non-crystalline tantalum zirconium hafnium oxide (Zr/(Ta+Zr+Hf) = 0.34, Hf/(Ta+Zr+Hf) = 0.16) / r2SCAN+rVV10 (remark: a learned potential made the glass) / mass density: 7.317 g/cm^3 / elastic modulus: 105 GPa / mean number of nearest neighbours around a cation: 6.13 / bond length (mean): 2.056 Å / energy of formation: -3.32 eV per atom
non-crystalline lanthanum silicon aluminum titanium oxide (Si/(La+Si+Al+Ti) = 0.3, Al/(La+Si+Al+Ti) = 0.11, Ti/(La+Si+Al+Ti) = 0.07) / r2SCAN+rVV10 (remark: a learned potential made the glass) / mass density: 4.890 g/cm^3 / elastic modulus: 80.5 GPa / mean number of nearest neighbours around a cation: 5.84 / bond length (mean): 2.239 Å / energy of formation: -3.49 eV per atom
non-crystalline tantalum silicon oxide (Si/(Ta+Si) = 0.46) / r2SCAN+rVV10 (remark: a learned potential made the glass) / mass density: 5.144 g/cm^3 / elastic modulus: 75.1 GPa / mean number of nearest neighbours around a cation: 4.79 / bond length (mean): 1.817 Å / energy of formation: -2.99 eV per atom
non-crystalline boron magnesium silicon oxide (Mg/(B+Mg+Si) = 0.21, Si/(B+Mg+Si) = 0.1) / r2SCAN+rVV10 (remark: a learned potential made the glass) / mass density: 2.236 g/cm^3 / elastic modulus: 50.0 GPa / mean number of nearest neighbours around a cation: 3.61 / bond length (mean): 1.598 Å / energy of formation: -2.67 eV per atom
non-crystalline tin hafnium zinc oxide (Hf/(Sn+Hf+Zn) = 0.14, Zn/(Sn+Hf+Zn) = 0.08) / r2SCAN+rVV10 (remark: a learned potential made the glass) / mass density: 6.954 g/cm^3 / elastic modulus: 134 GPa / mean number of nearest neighbours around a cation: 5.86 / bond length (mean): 2.069 Å / energy of formation: -2.01 eV per atom
non-crystalline silicon magnesium oxide (Mg/(Si+Mg) = 0.13) / r2SCAN+rVV10 (remark: a learned potential made the glass) / mass density: 2.267 g/cm^3 / elastic modulus: 64.2 GPa / mean number of nearest neighbours around a cation: 4.03 / bond length (mean): 1.673 Å / energy of formation: -2.95 eV per atom
amorphous Ni43Co28Si17B12 / r2SCAN (remark: a learned potential made the glass) / mass density: 7.770 g/cm^3 / average coordination number: 11.9 / bond length (mean): 2.427 Å / energy of formation: -0.174 eV per atom
amorphous In56Zn34Ge10 oxide / r2SCAN+rVV10 (remark: a learned potential made the glass) / mass density: 6.317 g/cm^3 / elastic modulus: 103 GPa / mean number of nearest neighbours around a cation: 5.11 / bond length (mean): 2.086 Å / energy of formation: -1.71 eV per atom
non-crystalline IZO (Zn:In = 56:44) / r2SCAN+rVV10 (remark: a learned potential made the glass) / mass density: 6.233 g/cm^3 / elastic modulus: 98.7 GPa / mean number of nearest neighbours around a cation: 4.78 / bond length (mean): 2.074 Å / energy of formation: -1.64 eV per atom
non-crystalline gallium indium zinc aluminum oxide (In/(Ga+In+Zn+Al) = 0.18, Zn/(Ga+In+Zn+Al) = 0.09, Al/(Ga+In+Zn+Al) = 0.06) / r2SCAN+rVV10 (remark: a learned potential made the glass) / mass density: 5.463 g/cm^3 / elastic modulus: 115 GPa / mean number of nearest neighbours around a cation: 4.75 / bond length (mean): 1.950 Å / energy of formation: -2.01 eV per atom
non-crystalline AlBON (27.5 at.% Al, 16.1 at.% B, 38.3 at.% O and 18 at.% N) / r2SCAN+rVV10 (remark: a learned potential made the glass) / mass density: 2.800 g/cm^3 / elastic modulus: 150 GPa / mean number of nearest neighbours around a cation: 3.95 / bond length (mean): 1.721 Å / energy of formation: -2.33 eV per atom
non-crystalline aluminum hafnium titanium germanium oxide (Hf/(Al+Hf+Ti+Ge) = 0.27, Ti/(Al+Hf+Ti+Ge) = 0.26, Ge/(Al+Hf+Ti+Ge) = 0.08) / r2SCAN+rVV10 (remark: a learned potential made the glass) / mass density: 5.479 g/cm^3 / elastic modulus: 142 GPa / mean number of nearest neighbours around a cation: 5.44 / bond length (mean): 1.945 Å / energy of formation: -3.26 eV per atom